Calculated properties

Compound  Space group  Case  Method  Result
GaTiN  P4/mmm  no spin  r2SCAN  crystal density 5.52 g/cm3; atomization energy per atom 5.23 eV per atom; density of states at the Fermi level 0.269 per eV per atom
Ba₄Fe₂O₁₆Si₃Zn₃  P2₁  -  r2SCAN  atomic volume 15.0 A^3/atom